| Crystal | Space group | System | Method | Volume [A^3/atom] |
|---|---|---|---|---|
| GaPd6Te | P4/mmm, tetragonal | - | DFT-r2SCAN | 16 |
| ZrSPo | Pnma | - | rVV10 | 29 |
| AlC4Cs2GaO12 | P-1, triclinic | -1% [100] uniaxial strain | DFT-PBEsol | 13 |
| ZrPdCuIn | F-43m | - | DFT-PBEsol | 17 |